Simulation summary

Formula  Symmetry  Case  Method  Result
trigonal Hg1 S2 Zn1  #156  -  revPBE  mean electron effective mass 0.09 m_e
PbFCl-type SrFCl  -  -  HSE06@PBE  theoretical band gap 7.33 eV
As2 Bi2 S3 Se1 Te2  -  isolated sheet, at the lattice parameters of Bi2Sb2SeTe2S3  PBE0@PBE  theoretical smallest direct gap 1.876 eV
trigonal Co1 Ni2 Si6  #164  -  DFT (PBE)  density of states within about 0.2 eV of the Fermi level 0.169 states/eV per atom